compound & space group & system & method & result \\
\hline
MoOs3 & Pmmn & - & PBEsol & density of electronic states g(E) within roughly 0.2 eV on either side of the Fermi level 0.769 states/eV per atom; polycrystalline shear modulus in the Voigt-Reuss-Hill approximation 233.5 GPa; Young's modulus (Voigt–Reuss–Hill average) 583.8 GPa; VRH Poisson's ratio 0.250; longitudinal wave velocity of the polycrystalline aggregate 5.998 km s⁻¹; polycrystalline transverse sound velocity 3.464 km s⁻¹ \\
C₆H₈N₂O₂ & P2₁/c & under 4.5 GPa pressure & DD-PBE0 & theoretical energy gap 3.88 eV \\